First-principles data

r²SCAN + T-matrix and Boltzmann transport run on bixbyite diindium trioxide (Ia-3, no. 206), P_{i}, +5 charge state, excluding phonon scattering by free carriers (remark: this method missed its lab check on dopants that give free carriers; the defect's scattering is probably a little low; rough, as an atom is too loosely held to be harmonic) finished: concentration of defects at which the phonon thermal conductivity at 300 K falls by 10% = 3.3e+18 cm^-3, concentration of defects at which the phonon thermal conductivity at 300 K falls by 50% = 5.2e+19 cm^-3
r²SCAN + T-matrix and Boltzmann transport run on corundum-type gallium sesquioxide, Zn_{Ga}, defects with charge +1 and 2 unpaired electrons, no phonon scattering by free carriers, mean over crystal directions (remark: this method missed its lab check on dopants that give free carriers; the defect's scattering is probably a little low; leaves out scattering by the defect's spin or reorientation; the change in the bonds probably reaches beyond the atoms calculated; sensitive to a small gap between the defect's levels) finished: concentration of defects at which the phonon thermal conductivity at 300 K falls by 10% = 1.5e+20 cm^-3
r²SCAN + T-matrix and Boltzmann transport run on zinc-blende Ge0.5Si0.5 (F-43m, no. 216), Ir_{Ge}, ordered cell, neutral defect with 1 unpaired spin (remark: this method missed its lab check; leaves out scattering by the defect's spin or reorientation; the real, disordered material conducts heat much less well) finished: concentration of defects at which the phonon thermal conductivity at 300 K falls by 10% = 5.7e+17 cm^-3, concentration of defects at which the phonon thermal conductivity at 300 K falls by 50% = 1.6e+19 cm^-3
r²SCAN + T-matrix and Boltzmann transport run on ZnO (zinc monoxide), Ni_{i}, defects with charge +2 and 2 unpaired electrons, no phonon scattering by free carriers, mean over crystal directions (remark: this method missed its lab check on dopants that give free carriers; the defect's scattering is probably a little low; leaves out scattering by the defect's spin or reorientation) finished: concentration of defects at which the phonon thermal conductivity at 300 K falls by 10% = 1.2e+19 cm^-3, concentration of defects at which the phonon thermal conductivity at 300 K falls by 50% = 1.7e+20 cm^-3
PBEsol (partly with r²SCAN force constants) + T-matrix and Boltzmann transport run on 4H-carborundum, F_{i}, 4H, q = +1, without phonon-carrier scattering, isotropic average (remark: the same calculation in r2SCAN missed its lab check on dopants that give free carriers; the defect's scattering is probably a little low; rough, as an atom is too loosely held to be harmonic) finished: concentration of defects at which the phonon thermal conductivity at 300 K falls by 10% = 5.6e+18 cm^-3, concentration of defects at which the phonon thermal conductivity at 300 K falls by 50% = 1.3e+20 cm^-3
r²SCAN + T-matrix and Boltzmann transport run on monoclinic hafnium(IV) oxide, Cr_{Hf}, defects with charge -1 and 3 unpaired electrons, no phonon scattering by free carriers, mean over crystal directions (remark: this method missed its lab check on dopants that give free carriers; the defect's scattering is probably a little low; leaves out scattering by the defect's spin or reorientation; the host's anharmonic force constants fit less well than usual) finished: concentration of defects at which the phonon thermal conductivity at 300 K falls by 10% = 1.1e+20 cm^-3
r²SCAN + T-matrix and Boltzmann transport run on MgO (magnesium monoxide), Fe_{i}, q = +3, 2S = 5, no scattering by free electrons or holes (remark: this method missed its lab check on dopants that give free carriers; the defect's scattering is probably a little low; leaves out scattering by the defect's spin or reorientation) finished: concentration of defects at which the phonon thermal conductivity at 300 K falls by 10% = 9.1e+18 cm^-3, concentration of defects at which the phonon thermal conductivity at 300 K falls by 50% = 1.3e+20 cm^-3